| Crystal | Symmetry | Case | Theory | Remark | Result |
|---|---|---|---|---|---|
| Au-Cu-Pd-Sn compound AuCuPdSn | Ama2 | - | PBEsol | - | electronic density of states near the Fermi level (within about 0.2 eV) 0.373 states/eV per atom |
| strontium iridium oxide Sr6IrO | P-31m | - | vdW-DF2 | - | electronic density of states near the Fermi level (within about 0.2 eV) 0.599 states/eV per atom |
| vanadium ruthenium cobalt silicide VRuCoSi3 | Pmm2 | - | r2SCAN | - | electronic density of states near the Fermi level (within about 0.2 eV) 0.490 states/eV per atom |
| AlB2-type tantalum diboride | - | - | SCAN | - | electronic density of states near the Fermi level (within about 0.2 eV) 0.317 states/eV per atom; mean Fermi speed 9.306 10⁵ m/s |
| WGaI6 | F-43m | - | SOGGA | - | electronic density of states near the Fermi level (within about 0.2 eV) 0.749 states/eV per atom |
| vanadium boride V3B2 | P4/mbm | -1.6% (001) biaxial strain | vdW-DF-cx | - | electronic density of states near the Fermi level (within about 0.2 eV) 0.339 states/eV per atom |
| zirconium tantalum carbide ZrTa2C3 | I4/mmm | [100] axis strained uniaxially by +2.4% | r2SCAN | - | electronic density of states near the Fermi level (within about 0.2 eV) 0.291 states/eV per atom; strain energy per atom 9.492 meV/atom; uniaxial stress (+ tensile, − compressive) 10.57 GPa |
| Nb3SeS | Cmcm | - | BEEF-vdW | doubtful | electronic density of states near the Fermi level (within about 0.2 eV) 0.465 states/eV per atom |
| inverse Heusler Fe2CoGe | - | [001] axis strained uniaxially by -1% | r2SCAN | - | electronic density of states near the Fermi level (within about 0.2 eV) 0.662 states/eV per atom; mean Fermi speed 3.670 10⁵ m/s; spin polarization near EF -37.79 %; largest atomic spin magnetic moment 2.813 Bohr magnetons; uniaxial stress (+ tensile, − compressive) -0.778 GPa |
| Pt-Fe-Ni compound PtFe4Ni3 | C2 | [100] axis strained uniaxially by +4.5% | r2SCAN | - | electronic density of states near the Fermi level (within about 0.2 eV) 0.777 states/eV per atom; spin polarization near EF -66.70 %; largest atomic spin magnetic moment 3.016 Bohr magnetons |
| Mn6Si3Ge | R3m | - | PBEsol | - | electronic density of states near the Fermi level (within about 0.2 eV) 0.947 states/eV per atom; spin polarization near EF 63.44 %; largest atomic spin magnetic moment 0.994 Bohr magnetons |
| yttrium lead carbide Y3PbC | Pm-3m | -0.8% (110) biaxial strain | TM | - | electronic density of states near the Fermi level (within about 0.2 eV) 0.459 states/eV per atom; strain energy per atom 1.872 meV/atom; average in-plane stress (σxx + σyy)/2 (tensile > 0) -1.565 GPa |
| cobalt nickel silicide CoNi3Si2 | P-6m2 | - | TM | - | electronic density of states near the Fermi level (within about 0.2 eV) 0.640 states/eV per atom |
| NbSiC2 | Pmc21 | - | HSE06 | - | electronic density of states near the Fermi level (within about 0.2 eV) 0.297 states/eV per atom |
| Au-Co compound Au7Co | Fm-3m | lattice fixed to that of Ir7Co | WC | - | electronic density of states near the Fermi level (within about 0.2 eV) 0.828 states/eV per atom; spin polarization near EF -63.38 %; largest atomic spin magnetic moment 1.279 Bohr magnetons |
| nickel carbide (Ni3C) | R-3c | - | OFR2 | - | electronic density of states near the Fermi level (within about 0.2 eV) 0.651 states/eV per atom |